Q: What does LC-ωPBE give for Ca2ZnO3 (P-3m1)?
A: The calculated direct gap E$_{g}$,dir is 10.40 eV.

Q: What does LDA give for In4SnTe4 (Pa-3)?
A: The calculated direct gap E$_{g}$,dir is 0.704 eV.

Task: estimate the r²SCAN result for Pb$_{2}$CdSn$_{2}$S$_{5}$ (R$\bar{3}$m).
Answer: calculated direct gap E$_{g}$,dir 0.490 eV

Task: estimate the HLE16 result for K$_{4}$Cd$_{4}$As$_{2}$BiSb (I4mm) ((110) biaxial strain, ε = -1.2%).
Answer: calculated direct gap E$_{g}$,dir 0.712 eV

Q: What does HSE06 give for Ca2B2SiO7 (P-421m) (+1% uniaxial strain along [100])?
A: The calculated direct gap E$_{g}$,dir is 7.786 eV.

Task: estimate the r²SCAN result for a 2D slab of ordered HfS$_{0.5}$Se$_{1.5}$.
Answer: calculated direct gap E$_{g}$,dir 1.124 eV

Q: What does DD-r²SCANH give for SrHOCl (P6$_{3}$mc)?
A: The calculated direct gap E$_{g}$,dir is 8.431 eV.

Task: estimate the r²SCAN0 result for C$_{10}$H$_{8}$BCl$_{2}$N$_{2}$ (P$\bar{1}$).
Answer: calculated direct gap E$_{g}$,dir 1.024 eV

Task: estimate the HSE06 result for Li$_{7}$TaO$_{6}$ (R3) (+0.75% shear deformation between [0001] and [11$\bar{2}$0]).
Answer: calculated direct gap E$_{g}$,dir 6.371 eV, median photon energy of the optical transitions 11.31 eV, elastic strain energy 0.131 meV/atom and shear stress τ 0.629 GPa

Task: estimate the r²SCAN+rVV10 result for Hf$_{2}$TiS$_{6}$ (P$\bar{3}$1m).
Answer: calculated direct gap E$_{g}$,dir 1.331 eV

Task: estimate the HSE06 result for body-centered cubic Ag$_{3}$PO$_{4}$ (under biaxial strain of +2.25% in the (001) plane, other dimensions fixed).
Answer: calculated direct gap E$_{g}$,dir 1.883 eV, median photon energy of the optical transitions 10.37 eV, elastic strain energy 6.294 meV/atom and mean biaxial stress (tension positive) 3.339 GPa

Q: What does GW (G0W0 from r²SCAN) give for cubic K$_{2}$TeBr$_{6}$ (uniaxial [001] strain of -3%, laterally clamped)?
A: The calculated direct gap E$_{g}$,dir is 3.685 eV.